Within vdW-DF3-opt1, Sr_Ba in cubic Ba4O3 [P-43m] (1-in-16 replacement) is found to have a substitutional energy of -0.16 eV. As_Sn (next to 2 Ge and 2 Sn) in orthorhombic ordered Si0.5Ge0.25Sn0.25 [Pmm2] (1-in-8 replacement) was studied in PBEsol, where its substitutional energy equals 0.00 eV. C_B in tetragonal Mg2Rh5GaB2 [P4/mbm] (1-in-8 replacement) was studied in PET-MAD-S 1.6 (machine-learned potential), where its substitutional energy equals 1.96 eV. Within HSE06, P_N (next to 4 Ti and 2 W) in tetragonal Ti2W2N3 [I4/mmm] (1-in-15 replacement) is found to have a substitutional energy of 4.28 eV. Within r2SCAN, Sn substituting for Bi in Cs2LiBi [Cmcm] (1 in 8) is found to have a substitutional energy of 1.57 eV. Within PBEsol, Ge_Al (site 3 of 4) in monoclinic GaAl4P2As3 [Cm] (1-in-12 replacement) is found to have a substitutional energy of 1.77 eV. Pb_Ru (site 2 of 2) in 9R-BaRuO3 (1-in-6 replacement) was studied in GAM (remark: doubtful: it includes the strain energy of another functional's geometry), where its substitutional energy equals 0.76 eV. Hf_Ti (next to 2 Ir and 6 Ru) in orthorhombic Ti6Ru5Ir [Immm] (1-in-12 replacement) was studied in optPBE-vdW (remark: doubtful: it includes the strain energy of another functional's geometry), where its substitutional energy equals 0.13 eV.